First-principles data

fluorinated ZnO(10-10) (wurtzite) with F at 11.9 per nm², surface Zn atom (bonded to 2 F and O, and to I of the adsorbate; 1.3 Å below the adsorbate-free surface's top heavy atom) beside reacted SiH2I2 (split into FH2ISi (with F from the slab, with no bond to the surface) and I (on Zn)), coverage 0.75 per nm² by PBEsol ΔSCF on r2SCAN+rVV10 geometries (remark: its lab check passed, but had no case like this; the surface is metastable, as it has a lower form; its calibration, in a metal, may not carry over; other products may be lower) => Zn 2p3/2 binding energy (referenced to the vacuum level of the adsorbate-free surface, calibrated to one measured line) 1028.39 eV